Computed values

At the r²SCAN+rVV10 level, ScSBr (space group P3m1, trigonal) shows a magnetic moment per atom of 0.00 μB per atom.
According to a study of an altermagnet's splitting in HSE06 (with r²SCAN's k-mesh correction), AuCrS₂ (space group P6₃/mmc, hexagonal) (remark: from a coarse k-mesh) has a HSE06 mean altermagnetic band splitting of 0.026 eV.
According to r²SCANh, CoF₃ (cobalt(III) fluoride) (space group C2/c, monoclinic) has a calculated bandgap energy of 2.89 eV.
At the vdW-DF-cx level, Ag₃TaSe₄ (space group I4̄2m, tetragonal) shows a ΔHf of -0.31 eV/atom.
According to GGA-PBE, Cs₃NaTe (space group Pnma, orthorhombic) has a ΔHf of -0.56 eV/atom.
According to r²SCAN, MgOs2O6 (space group P21/c) has an average volume per atom of 10.7 Å^3/atom.
According to r²SCAN+U, Li₅Fe₃Ga₂O₁₀ (space group Pm, monoclinic) has an average volume per atom of 10.8 Å^3/atom.
According to r²SCAN, GdAg₄In (space group P6₃mc, hexagonal) has a calculated bandgap energy of 0.00 eV.
According to r²SCAN, IrP₃H₆ (space group R32, rhombohedral) has a ΔHf of -0.24 eV/atom.
According to r²SCAN, CoRhGe (space group Cmcm, orthorhombic) has a highest magnetic moment on any atom of 1.68 μ_B, a saturation magnetic polarisation Js of 0.00 T, a magnitude of the spin polarisation of the Fermi-level density of states of 0.0 % and an E(lowest non-FM order) − E(FM) of -54 meV per magnetic atom.
At the HSEsol level, ordered K₀.₈Na₀.₂AlTe₂ (space group P1, triclinic) shows a ΔHf of -0.86 eV/atom.
According to r²SCANh, ordered Mg₀.₅Zn₀.₅P₂ (space group Pc, monoclinic) has a ΔHf of -0.40 eV/atom.